HSE12s predicts that tetragonal Pt₂CuGa (P4/mmm) has a softest optical mode frequency at q = 0 (negative if unstable) of 96.96 cm-1.
SG4 gives RbLi2ScP2 (P-3m1) a computed min. direct gap of 0.982 eV.
PET-OMAD-S (machine-learned potential) predicts that Y6Ru4AgAu (I4/mmm) has a heat of formation of -0.4 eV per atom.
DFT-HSE06 predicts that tetragonal Na₂CdZrO₄ (I4̄) has a heat of formation of -2.1 eV per atom.
DFT-HSE06 predicts that YFe2Si2 (I4/mmm) has a computed bandgap energy of 0.0 eV.
DFT-PBEsol gives Sc2InGaO6 (P-3m1) (-3% uniaxial strain along [0001]) (remark: without LO-TO splitting) a maximum zone-center phonon frequency (no LO-TO splitting) of 673 cm-1.
HISS gives AgIrS2 (P-3m1) a computed bandgap energy of 2.0 eV.
DFT-HSE06 gives rhombohedral ordered Mg₀.₂₅Hg₀.₇₅S₀.₅Se₀.₅ (R3̄m) a near-Fermi-level density of states (DOS, window half-width ≈ 0.2 eV) of 0.247 states/eV per atom.